Calculated properties

optB86b-vdW run on PdGeS (Pca21), Tl substituting for Ge, 1 in 8 (remark: doubtful: it includes the strain energy of another functional's geometry) finished: substitution energy = 1.49 eV
LDA run on trirutile Bi2MgO6, F substitutional on O (site 1 of 2), substituted fraction x = 1/24 (remark: doubtful: it includes the strain energy of another functional's geometry) finished: substitution energy = -1.95 eV